Calculated properties

Formula	Space group	Case	Method	Remark	Result
tetragonal Hf1 O6 Pb2 Zr1	P4mm	SL with (m, n) = (2, 2)	WC	-	hole mass (harmonic mean over directions) 0.586 m_e
monoclinic Mg3 S1 Se5 Zn3	Cm	SL with (m, n) = (2, 2)	DFT-LDA	-	hole mass (harmonic mean over directions) 0.375 m_e
Ga2 S1 Se1	-	two-dimensional structure, parallel bilayer, S-on-Se stacking	r²SCAN+D3(BJ)	-	calculated band gap 2.27 eV
monoclinic C1 Hf1 N1 Zr1	Pm	SL with (m, n) = (2, 2)	r2SCAN meta-GGA	-	formation energy -1.57 eV/atom
orthorhombic Bi1 Li2 S4 Sb1	Pmma	SL with (m, n) = (2, 2)	r2SCAN meta-GGA	-	formation energy -0.76 eV/atom
monoclinic Co1 Cu2 Ni1 Ti4	P21/m	SL with (m, n) = (2, 2)	DFT (PBEsol)	-	magnetic moment 0.13 μB/atom
tetragonal Co1 Ge2 La2 Mn1	P-4m2	-	DFT (PBEsol)	doubtful	density 7.390 g/cm³; mean distance to the nearest neighbour 2.633 Å; lattice constant a 4.134 Å; lattice constant c 7.060 Å; mean distance from Ge to its 4 nearest neighbours 2.434 Å
Bi1 S4 Sb1 Sn1	-	two-dimensional structure, 2L, θ = 180°, S atop S	rev-vdW-DF2	-	lattice constant a 3.992 Å; mean distance to the nearest neighbour 2.783 Å; height between the outermost atoms 23.65 Å; spacing of the two layers' centres 13.62 Å
trigonal Cd2 Ge1 N4 Si1	P3m1	SL with (m, n) = (2, 2)	MS2	doubtful: it includes the strain energy of another functional's geometry	formation energy 0.16 eV/atom
triclinic Ge1 Ni1 Ru1 Si1	P1	SL with (m, n) = (2, 2)	r2SCAN meta-GGA	-	calculated band gap 0.00 eV
tetragonal Cd1 S2 Zn1	P-4m2	-	DFT (PBEsol)	-	electron effective mass 0.14 m_e
monoclinic C1 Hf4 N3	C2/m	-	DFT (PBEsol)	-	calculated band gap 0.00 eV
monoclinic Nb1 S4 Se4 Ta1 W2	Pm	SL with (m, n) = (2, 2)	PBE+D3(BJ)	-	volume 19.3 Å³/atom
Se1 Te1 W1	-	two-dimensional structure, bilayer, 180° twist, Te on top of Se	optB86b-vdW	doubtful	electron affinity 4.63 eV
trigonal Mo1 N2 W1	P3m1	SL with (m, n) = (4, 4)	DFT (PBEsol)	-	density 12.87 g/cm³; mean distance to the nearest neighbour 2.150 Å; lattice constant a 2.836 Å; lattice constant c 22.80 Å; mean distance from Mo to its 6 nearest neighbours 2.168 Å; mean distance from W to its 6 nearest neighbours 2.174 Å
monoclinic Fe1 P1 Ru1 Si1	Pm	SL with (m, n) = (1, 1)	r2SCAN meta-GGA	doubtful: it includes the strain energy of another functional's geometry	formation energy -0.41 eV/atom